Simulation summary

Al3Sc (scandium trialuminide) [Pm-3m], bound F–vacancy pair, with the vacancy on the Sc site,, F next to 3 Al, including the vacancy's formation, F taken from F2 gas, removed Sc referred to the pure element by RPBE on rescaled r2SCAN geometries (remark: not checked against measurements) -> solution energy without ZPE correction -0.34 eV, impurity solution energy after r2SCAN zero-point correction -0.32 eV
hydroxyl-covered (0001) face of alpha-Al2O3 with 15.3 bridged OH groups/nm², band of the O-H stretch of weakly hydrogen-bonded OH bonded to two Al (2 modes per cell) at the reacting site after the step O-H* + SiCl4 → O-SiCl3* + HCl, 1.4 nm² cell by r2SCAN+rVV10 (remark: such values missed their lab check in r2SCAN+rVV10; the product may have lower forms) -> lowest harmonic frequency in the band 3806 cm^-1, position of the band's highest-lying mode in the harmonic approximation 3826 cm^-1, harmonic vibrational frequency for an electric field normal to the surface 3818 cm^-1, infrared absorption wavenumber (harmonic approx., in-plane field) 3811 cm^-1
gas-phase ion-pair formation e⁻ + Ir(acac)(cod) → Ir(cod)⁺ + acac⁻ + e⁻, acac: acetylacetonato, cod: 1,5-cyclooctadiene by PBE0-D3(BJ)//ωB97X-D3(BJ) (remark: not checked against measurements) -> thermodynamic threshold (T = 0 K) 8.16 eV
gas-phase reaction ZrF4 + N2H4 → Zr(NH2NH)F3 + HF by transition-state theory with Eckart tunneling on CCSD(T)//ωB97X-D3(BJ) (remark: the same calculation in ωB97M-V missed its lab check on rates; its basis overbinds saddles with such heavy atoms, so the barrier is probably too low) -> decadic logarithm of the reaction rate constant in cm³ per molecule per second at 100 °C in the high-pressure limit -18.0, decadic logarithm of the reaction rate constant in cm³ per molecule per second at 200 °C in the high-pressure limit -17.1, decadic logarithm of the reaction rate constant in cm³ per molecule per second at 300 °C in the high-pressure limit -16.4, decadic logarithm of the reaction rate constant in cm³ per molecule per second at 400 °C in the high-pressure limit -16.0